DFT results

3R-MoS2 (R3m), interstitial F
functional: r²SCAN+rVV10
Bader charge on F for defect charge state q = +1: -0.67 e
Bader charge on F for defect charge state q = -1: -0.69 e

polar orthorhombic (Pca21) ZrO2 with Ge on 9.38% of the cation sites, stress-free, one quasi-random Zr29Ge3O64 cell
functional: HSE06
remark: not checked against measurements; the polar phase is strongly distorted; uncertain, as one strain is very soft
bulk modulus (Voigt–Reuss–Hill average): 168 GPa
modulus of rigidity (Hill average): 63 GPa

zinc-blende ZnS(110), with one H2S for each top Zn, a third of them split into SH and H, adsorbed product of the step S-H* + MoO2Cl2 → S-MoO2Cl* + HCl, coverage 0.82 × 10¹⁴ cm⁻²
functional: r²SCAN on r²SCAN+rVV10 geometries
remark: the surface is metastable, as it has a lower form; the product may have lower forms
adsorbate-induced vacuum level shift relative to the adsorbate-free surface: 0.69 eV

thermal ALD of WSi2 on Si-terminated tetragonal WSi2(112) from W((CH3)3CN)2(N(CH3)2)2, then SiCl4, then H2, doses: 10 Pa for 2 s then 100 Pa for 10 s then 100 Pa for 10 s, with 5 s purges
functional: a mean-field microkinetic model on rev-vdW-DF2 (worse than guessing on published processes)
remark: this model missed its lab check; growth from the precursor alone may be false; the model has no sink for the precursor's carbon, so any that stays limits growth; some by-products' volatility is assumed; saturation is unsure, as dense layers rebuild the surface; no growth of WSi2, with solid Si3N4 favoured; that may be false, as this functional puts deposition too far uphill
net Si growth per cycle at 400 °C: 0.041 atoms/nm²
net W growth per cycle at 400 °C: 0.021 atoms/nm²

the gas-phase ligand exchange TiF4 + SiH2Cl2 → TiHF3 + SiHCl2F
functional: transition-state theory with Eckart tunneling on PW6B95-D3(BJ)//ωB97X-D3(BJ)
remark: not checked against measurements
decadic logarithm of the reaction rate constant in cm³ per molecule per second at 100 °C in the high-pressure limit: -26.5
decadic logarithm of the reaction rate constant in cm³ per molecule per second at 200 °C in the high-pressure limit: -24.0
decadic logarithm of the reaction rate constant in cm³ per molecule per second at 300 °C in the high-pressure limit: -22.3
decadic logarithm of the reaction rate constant in cm³ per molecule per second at 400 °C in the high-pressure limit: -21.1

otherwise H-saturated Si(001)(2×1), reaction SiH3Cl(g) → SiH2Cl* + H* (dissociative adsorption) at the two atoms of one dimer (bare Ge and bare Ge), 2.36 nm² surface cell
functional: ωB97M-V//r²SCAN+rVV10
remark: not checked against measurements
E$_{ads}$ before reaction (negative = bound): -0.42 eV
reaction energy from separated reactants to product: -1.99 eV

2H-phase MoTe$_2$ (P63/mmc) with 12.5% substitution of Ta for Mo (dopant density 1.6×10²¹ cm⁻³), non-SOC calculation, bulk layered phase, ordered array of charge-neutral dopants, undoped lattice constants from r2SCAN+rVV10
functional: LAK on r²SCAN+rVV10 geometries
remark: not checked against measurements
Ta character of the CBM: 2.8 %
E$_c$(minority spin) − E$_c$(majority spin): 0.018 eV

ruthenium aluminide (RuAl) (Pm-3m, no. 221), freestanding 1.04 nm thick membrane with (100) surface orientation, made, 7-atomic-layer slab, Al termination on both surfaces, ordered H overlayer adsorbed on the upper one at a coverage of 5.6 atoms/nm²
functional: r²SCAN
N(E$_F$) per atom of the conductor: 0.600 states/(eV atom)